Crystal, Space group, System, Theory, Result
monoclinic C₁₆H₁₂CoN₂O₆, "P2₁/c, No. 14", "N 1s, reference: TiN, in space group 225", r2SCAN, binding energy from the valence band top 397.89 eV; binding energy shift 0.72 eV; initial state part of the shift -1.52 eV; screening part of the shift 2.24 eV
perovskite GaYO₃, -, Y 3d5/2, HSE06, binding energy from the valence band top 153.18 eV
monoclinic NbTiLaO₆, "C2, No. 5", "O 1s, reference: IrO2, in space group 136", r2SCAN, binding energy from the valence band top 527.51 eV; binding energy shift -2.49 eV; initial state part of the shift -3.72 eV; screening part of the shift 1.23 eV
hexagonal ordered InSe₀.₇₅S₀.₂₅, "P6₃mc, No. 186", "In 3d, reference: indium, in space group 139", r2SCAN, binding energy from the valence band top 444.41 eV; binding energy shift 0.51 eV; initial state part of the shift -0.32 eV; screening part of the shift 0.82 eV
cadmium tin phosphide chalcopyrite, -, "P 2p, reference: CoP, in space group 62", r2SCAN, binding energy from the valence band top 127.89 eV; binding energy shift -1.61 eV; initial state part of the shift -1.89 eV; screening part of the shift 0.28 eV
alpha'-strontium orthosilicate, "Pnma, No. 62", "O 1s, reference: IrO2, in space group 136", r2SCAN, binding energy from the valence band top 528.38 eV; binding energy shift -1.62 eV; initial state part of the shift -3.99 eV; screening part of the shift 2.37 eV
monoclinic magnesium tungsten oxide, -, Mg 2p3/2, HSE06, binding energy from the valence band top 46.78 eV
orthorhombic MoInMgO₄, "Imma, No. 74", "O 1s, reference: IrO2, in space group 136", r2SCAN, binding energy from the valence band top 530.39 eV; binding energy shift 0.39 eV; initial state part of the shift -1.05 eV; screening part of the shift 1.44 eV
calcite calcium carbonate, "R3̄c, No. 167", C 1s, HSE06, binding energy from the valence band top 286.59 eV
tetragonal ZrP₂S₆, "P4₂/m, No. 84", P 2p3/2, HSE06, binding energy from the valence band top 130.31 eV
tetragonal FeSr₂O₃Br, "P4/nmm, No. 129", "O 1s, reference: IrO2, in space group 136", r2SCAN, binding energy from the valence band top 528.43 eV; binding energy shift -1.57 eV; initial state part of the shift -2.69 eV; screening part of the shift 1.12 eV
cubic ordered Mg₀.₇₅Cd₀.₂₅Te, "P4̄3m, No. 215", "Cd 3d, reference: cadmium, in space group 194", r2SCAN, binding energy from the valence band top 404.33 eV; binding energy shift -0.87 eV; initial state part of the shift -1.84 eV; screening part of the shift 0.97 eV
cubic ordered Hg₀.₂₅Cd₀.₇₅Te, "P4̄3m, No. 215", "Hg 4f, reference: mercury, in space group 166", r2SCAN, binding energy from the valence band top 99.72 eV; binding energy shift -0.18 eV; initial state part of the shift -0.69 eV; screening part of the shift 0.51 eV
stannite CdCu₂GeTe₄, -, "Te 3d, reference: NiTe2, in space group 164", r2SCAN, binding energy from the valence band top 572.92 eV; binding energy shift 0.30 eV; initial state part of the shift -0.39 eV; screening part of the shift 0.69 eV
tetragonal WAl₂O₆, "P4₂/mnm, No. 136", "Al 2p, reference: aluminium, in space group 225", r2SCAN, binding energy from the valence band top 72.52 eV; binding energy shift -0.18 eV; initial state part of the shift -2.26 eV; screening part of the shift 2.08 eV
triclinic CuWO4, P-1, Cu 2p3/2 core level, HSE06, binding energy from the valence band top 928.81 eV